Simulation summary

crystal; case; method; remark; shortest bond length Ir-Ir [Å]; longest bond length Ir-Ir [Å]; bond length Ir-Cl (to the adsorbate) [Å]; bond length Ir-Mo (to the adsorbate) [Å]
bare Ir(111); "surface Ir atom (bonded to 9 Ir, and to Cl and Mo of the adsorbate; 0.1 Å above the adsorbate-free surface's top heavy atom) beside the adsorbed product of the step MoCl5 → MoCl4* + Cl*, coverage 0.98 per nm²"; r2SCAN+rVV10; the product may have lower forms; 2.67; 2.84; 2.43; 2.92